DFT results

formula & symmetry & case & functional & remark & result \\
\hline
monoclinic HfO$_{2}$ & - & carbon substituting for hafnium, charge state -4, off-site C (interstitial–vacancy-like), free-carrier scattering neglected, defect concentration 1×10²⁰ cm⁻³, directionally averaged & r²SCAN + T-matrix and Boltzmann transport & this method missed its lab check on dopants that give free carriers; the defect's scattering is probably a little low; the host's anharmonic force constants fit less well than usual & phonon thermal conductivity at 300 K with mean free paths limited to 20 nm by boundary scattering 4.02 W/(m K); phonon thermal conductivity at 300 K with mean free paths limited to 100 nm by boundary scattering 5.56 W/(m K); phonon thermal conductivity at 300 K with mean free paths limited to 1000 nm by boundary scattering 7.44 W/(m K) \\
gas-phase dissociation Ni(dmap) → Ni + dmap & - & dmap: 1-dimethylamino-2-propoxo & ωB97M-V//ωB97X-D3(BJ) & not checked against measurements; the double hybrid and the other functionals disagree & bond dissociation energy (BDE) at 0 K 3.75 eV \\
quartz (SiO$_{2}$) & P3$_{2}$21 & iridium substituting for silicon, spin-1 center in the -3 charge state, symmetry close to C1 & DD-PBE0 on HSE06 geometries & the ground state is unsure & net spin magnetization summed over all Ir sites 1.56 electrons; net spin magnetization summed over all O sites 0.43 electrons; net spin magnetization summed over all Si sites 0.00 electrons \\
Lu-doped tetragonal (P42/nmc) Hf$_{0.5}$Zr$_{0.5}$O$_{2}$ with Lu on 6.25% of cation sites and compensating vacancies on 1.56% of O sites & - & in-plane lattice fixed to the polar phase's (111) plane at -2% biaxial strain, most stable orientation of this phase, one Hf$_{15}$Zr$_{15}$Lu$_{2}$O$_{63}$ special quasirandom structure & r²SCAN+rVV10 & not checked against measurements; the tetragonal cell is distorted, and is tetragonal only on average & average ion-clamped dielectric constant ε$_{∞}$ 4.84 \\
the product complex of the gas-phase ligand exchange Rh(C2H4)2(acac) + BH3 → RhH(C2H4)2 + BH2OC(CH3)(CHC(CH3)(O)) & - & singlet; acac: acetylacetonate & r²SCAN-D4//ωB97X-D3(BJ) & not checked against measurements & enthalpy change from the free reactants at 298 K -123.9 kJ mol⁻¹ \\
amorphous InGaZnO4 of low density (4.75 g/cm³) & - & Zn atom (bonded to 4 O at 1.88 to 2.08 Å), defect-free, quenched sample 7 & r2SCAN & such values missed their lab check; a learned potential made the glass & ⁶⁷Zn C_Q -25.3 MHz; EFG asymmetry parameter η 0.26 \\
N on O's site in amorphous Ga-Zn oxide (Ga:Zn = 1:1) & - & at an O site originally bonded to Ga at 1.80 Å, Zn at 1.85 Å, Zn at 1.96 Å & HSE06 (relaxed in HSE06) & a learned potential made the glass; not checked against measurements, and a related check on crystals missed; one site in one model & E$_{c}$ − ε(0/+1) 1.49 eV; E$_{c}$ − ε(-1/0) 1.05 eV; ε(-1/+1) − E$_{v}$ 1.85 eV; ε(0/+1) − E$_{v}$ 1.62 eV; ε(-1/0) − E$_{v}$ 2.07 eV \\
oxygen vacancy (V_O) close to the interface between amorphous HfO$_{2}$ and amorphous InGaZn$_{4}$O$_{7}$ & - & 2.9 Å into the amorphous InGaZn4O7 from interface 2, total charge 0, reaction: the O vacancy + H2 → 2 H on its cations & RPBE + transition-state theory with a kT/h prefactor & one path at one site in one model; the reactants have a lower arrangement; not checked against measurements & lg(k$_{f}$/s⁻¹), ZPE-corrected, at 125 °C 9.3; lg(k$_{f}$/s⁻¹), ZPE-corrected, at 400 °C 11.0 \\